(10-10) surface of β-Si₃N₄ with NH₂ and NH coverages of 4.5 and 4.5 nm⁻², surface N atom (bonded to 3 H and Si; donating an H bond to Cl, donating 2 H bonds to N; level with the adsorbate-free surface's top heavy atom) beside reacted HCl (split into Cl (with no bond to the surface) and H (on N)), surface concentration Γ = 0.76 nm⁻² | r²SCAN+rVV10 (remark: other products may be lower) | shortest bond length N-H 1.03 Å | longest bond length N-H 1.05 Å | bond length N-Si 1.82 Å | shortest hydrogen-bond length from H to its acceptor (donated to N) 1.90 Å | hydrogen-bond length from H to its acceptor (donated to Cl) 2.08 Å